Calculated properties

AgH3NBr in P21/m, C substituting for N, 1 in 12 by r²SCAN+D3(BJ) -> substitution energy E_sub 2.65 eV